DFT results

Task: estimate the optB86b-vdW result for AgGaP2S6 (No. 5).
Answer: density 3.48 g/cm³ and energy above competing phases 11 meV/atom

Q: What does r2SCAN+rVV10 give for sodium erbium magnesium chloride (NaErMgCl6) (No. 5)?
A: The density is 3.05 g/cm³ and the energy above competing phases is 13 meV/atom.

Q: What does r²SCAN give for gadolinium yttrium actinium oxide (GdYAc2O6) (No. 14)?
A: The density is 8.13 g/cm³, the energy above competing phases is 5 meV/atom and the cohesive energy is 6.92 eV/atom.

Q: What does r²SCAN give for strontium tantalum tungsten arsenide (SrTa4W3As2) (No. 123)?
A: The density is 13.88 g/cm³, the energy above competing phases is 133 meV/atom, the cohesive energy is 6.67 eV/atom and the states at Fermi level is 0.62 per eV per atom.

Task: estimate the r²SCAN result for nickel aluminum silicide (Ni3Al2Si) (No. 19).
Answer: density 6.15 g/cm³, energy above competing phases 2 meV/atom, cohesive energy 4.91 eV/atom and states at Fermi level 0.34 per eV per atom

Q: What does r2SCAN+rVV10 give for Y2O2(SeO3) (No. 36)?
A: The density is 4.78 g/cm³, the energy above competing phases is 16 meV/atom and the cohesive energy is 6.04 eV/atom.

Task: estimate the r²SCAN result for ordered Ba0.5Ca0.5Pt (No. 59).
Answer: density 8.96 g/cm³, cohesive energy 4.73 eV/atom and states at Fermi level 0.09 per eV per atom

Q: What does r2SCAN+rVV10 give for HgSb2O6 (P-31m)?
A: The density is 7.61 g/cm³, the energy above competing phases is 2 meV/atom and the cohesive energy is 3.95 eV/atom.

Q: What does r2SCAN+rVV10 give for bismuth magnesium chloride (Bi2Mg3Cl12) (No. 149)?
A: The density is 3.61 g/cm³, the energy above competing phases is 26 meV/atom and the cohesive energy is 3.27 eV/atom.

Q: What does r²SCAN give for ScPtIn intermetallic (No. 189)?
A: The density is 10.10 g/cm³, the energy above competing phases is -27 meV/atom, the cohesive energy is 5.05 eV/atom and the states at Fermi level is 0.75 per eV per atom.

Q: What does r²SCAN give for simmonsite (Na2LiAlF6)?
A: The density is 3.12 g/cm³, the energy above competing phases is 0 meV/atom and the cohesive energy is 4.70 eV/atom.

Task: estimate the r²SCAN result for SrIF (No. 166).
Answer: density 4.25 g/cm³, energy above competing phases 136 meV/atom and cohesive energy 4.32 eV/atom